First-principles data

Sr2Ta2O7 [Cmcm] by a fit to the RPA's screening (on r2SCAN's bands) → inverse screening length 1.38 Å⁻¹
KGaO2 [Pbca] by hybrid DFT (HSE06) → calculated E_g 4.98 eV
MoC (001) surface [Immm] by DFT-PBEsol → workfunction 5.34 eV [measured: MoC (phase not stated): work function = 3.8 eV]
CuMgO2 [Cmme] by r2SCAN+U → largest local moment 0.62 Bohr magnetons, magnetization 0.00 T, energy change from FM to the most stable non-FM ordering -101 meV per magnetic atom